DFT results

Be$_{3}$CdSeTe$_{3}$ (R3m) by DFT (PBEsol) => volume per atom 23.4 A^3/atom
B$_{3}$RbS$_{5}$ (P1) by DFT-LDA => calculated lowest direct band-gap energy E$_{dir}$ 2.442 eV
In$_{3}$ScSe$_{6}$ (R3), keeping the ScIn$_{3}$S$_{6}$ lattice by M08-SO => calculated lowest direct band-gap energy E$_{dir}$ 4.046 eV
Cd$_{2}$HgMgS$_{2}$Se$_{2}$ (Pm) by HSEsol+SOC => CBM effective mass 0.14 m0
TaReS₃Te (P3m1, no. 156) by HSE06+D3(BJ) => volume per atom 18.2 A^3/atom
yttrium gold telluride (YAuTe₂) (R-3m, no. 166) by PET-OMAD-S (machine-learned potential) (remark: without LO-TO splitting) => highest Γ-point phonon frequency 216 cm^-1
EuGe$_{4}$Ir$_{4}$Sr (Cmmm) by DFT (PBEsol) => lowest Γ-point phonon frequency excluding acoustic modes (imaginary reported as negative) 76.53 cm^-1
CGaLaTi$_{2}$ (P4/mmm) by PET-OMat-S (machine-learned potential) => elastic stiffness constant C$_{44}$ 25.45 GPa, Voigt-Reuss-Hill Poisson ratio ν$_{VRH}$ 0.289, polycrystalline longitudinal elastic wave velocity v$_{l}$ 5.380 km/s, S-wave velocity of the polycrystalline material 2.931 km/s, θ$_{D}$^el 364.8 K
Be$_{2}$Hg$_{2}$MgS$_{5}$ (Imm2) by DFT (PBEsol) => volume per atom 19.8 A^3/atom
MoPt2Ni (P4/mmm) by DFT (PBEsol) => mean density of states in a window of roughly ±0.2 eV centred on E$_{F}$ 1.298 states/eV per atom, avg. Fermi velocity v$_{F}$ 2.745 10⁵ m/s, spin polarisation in the vicinity of the Fermi level 10.62 %, polycrystalline shear modulus in the Voigt-Reuss-Hill approximation 102.9 GPa, aggregate Young's modulus Y (VRH) 273.6 GPa, elastic stiffness constant C$_{11}$ 366.1 GPa
Hg4ZnSe5 (R3m) by DFT (PBEsol) => volume per atom 27.7 A^3/atom
Au$_{3}$Mn$_{4}$Rh (I4/mmm) by DFT (PBEsol) (remark: not the ground state) => volume per atom 15.1 A^3/atom